compound & space group & system & functional & remark & result & measured \\
\hline
(100) CuLaOSe surface & P4/nmm & 8.0 Å slab & RPBE & - & ionization energy 3.4 eV & - \\
HfMoN$_2$ & P$\bar{6}$m2 & - & LDA & - & density of states within about 0.4 eV of the Fermi energy 0.426 states/eV per atom & - \\
ilmenite-type ZnTiO3 & R-3 & (0001) surface, 18.4 Å film & r²SCAN & - & calculated band gap E$_g$ 3.5 eV & bulk ZnTiO3 (R-3): band gap 3.1 eV \\
(100) FeMnNi$_2$ surface & I$\bar{4}$m2 & 3.5 Å slab & LDA & not the ground state & total magnetic moment per atom 2.0 Bohr magnetons per atom & - \\
InGa3N4 & P1 & - & MACE-MPA-0 (machine-learned potential) & - & average volume per atom 13 Å^3/atom & - \\
AsBi$_4$BrSe$_3$Te & Cm & - & PBE+D3(BJ) & - & ρ 7.619 g/cc; mean nearest-neighbour (NN) spacing 2.886 Å; a-axis lattice constant 19.34 Å; b 4.185 Å; lattice parameter c 7.340 Å; conventional unit cell angle β 96.26 deg & - \\
(11$\bar{2}$0) Al$_2$NP surface & P3m1 & 3.5 Å slab & HSEsol & - & ionization energy 6.4 eV & - \\
AlC$_4$Hf$_6$Si & P$\bar{6}$m2 & - & PBEsol & - & density of states within about 0.4 eV of the Fermi energy 0.256 states/eV per atom & - \\